Calculated properties

With VASP (PBEsol with hybrid band edges), we obtain for beryllium-doped germanium grown at 900 °C with a dopant concentration of 10^17 cm⁻³ (remark: an upper limit) a log10(compensating charge concentration [cm^-3]) of 12.

With our DFT code (r²SCAN), we obtain for a solid solution of 33 mol% GaAs in GaP, Be-doped at a level of 10^17.5 cm⁻³, after growth at 900 °C with anion share 0.4 (remark: an upper limit) a log10(compensating charge concentration [cm^-3]) of 12.

Calculations on WS2 incorporating 10% MoS2 and 10^18.5 tantalum atoms per cm³, grown at 800 °C with anion share 1 under a hydrogen pressure of 10^−2 bar and subsequently heat-treated at 500 °C with our DFT code (r²SCAN) (remark: hydrogen from H2 or its compound with the anion, whichever gives it the lower chemical potential; an upper limit) yield a log10(compensating charge concentration [cm^-3]) of 12.

With our DFT code (r²SCAN), we obtain for magnesium-doped CuGaO2 with a dopant concentration of 10^18 cm⁻³, annealed at 600 °C after growth at 910 °C, an anion share of 1, a copper share of 0.5 and a hydrogen partial pressure of 10^0 bar (remark: hydrogen from H2 or its compound with the anion, whichever gives it the lower chemical potential) a log10(compensating charge concentration [cm^-3]) of 15.11 and a supersaturation Δμ of -1.05 eV.

With our DFT code (r²SCAN), we obtain for MoTe2 with 10^19 niobium dopant atoms per cubic centimetre, synthesized at 700 °C with the anion share set to 0.7 (remark: an upper limit) a log10(compensating charge concentration [cm^-3]) of 12.

Calculations on WS2 with 10^20.7 niobium dopant atoms per cubic centimetre, synthesized at 900 °C with the anion share set to 1 with VASP (PBEsol with hybrid band edges) (remark: an upper limit) yield a log10(compensating charge concentration [cm^-3]) of 12.

Calculations on a solid solution of 20 mol% WS2 in MoS2, Nb-doped at a level of 10^20.26 cm⁻³, after growth at 1100 °C with anion share 0.9 with VASP (PBEsol with hybrid band edges) (remark: an upper limit) yield a log10(compensating charge concentration [cm^-3]) of 12.

Calculations on gallium-doped germanium grown at 1200 °C with a dopant concentration of 10^20 cm⁻³ with our DFT code (r²SCAN) (remark: an upper limit) yield a log10(compensating charge concentration [cm^-3]) of 12.

With VASP (PBEsol), we obtain for niobium-doped WSe2 with a dopant concentration of 10^17.1 cm⁻³, annealed at 425 °C after growth at 600 °C, an anion share of 0.3 and a hydrogen partial pressure of 10^−3.5 bar (remark: an upper limit) a log10(compensating charge concentration [cm^-3]) of 12.

With HSE (33% exact exchange) defect energies in mass action, we obtain for GaAs with 10^18 zinc dopant atoms per cubic centimetre, synthesized at 520 °C with the anion share set to 0.5 (remark: an upper limit) a log10(compensating charge concentration [cm^-3]) of 12.

With VASP (PBEsol with hybrid band edges), we obtain for Cu2O with 10^18 sodium dopant atoms per cubic centimetre, synthesized at 880 °C with the anion share set to 0.4 a log10(compensating charge concentration [cm^-3]) of 19.02.

With our DFT code (r²SCAN), we obtain for CuGaS2:Zn (40% CuAlS2, [Zn] = 10^17.2 cm⁻³, growth temperature 600 °C, anion share 1, Cu share 1) a log10(compensating charge concentration [cm^-3]) of 14.62 and a supersaturation Δμ of -0.676 eV.